When thermal Rh ALD (precursor: Rh(C2H4)2(acac), reactant: CH3OH, substrate: Rh(111)) (doses: 10 Pa for 2 s then 100 Pa for 10 s, with 5 s purges, acac: acetylacetonate) is calculated with a mean-field microkinetic model on optB88-vdW//rev-vdW-DF2 (worse than guessing on published processes) (remark: this model missed its lab check; the model has no sink for the precursor's carbon, so any that stays limits growth; saturation is unsure, as dense layers rebuild the surface; no growth of Rh, with solid C favoured; that may be false, as this functional puts deposition too far uphill), the net Rh atom uptake per ALD cycle at 200 °C is 0.00 atoms/nm² and the net Rh atom uptake per ALD cycle at 300 °C is 0.030 atoms/nm².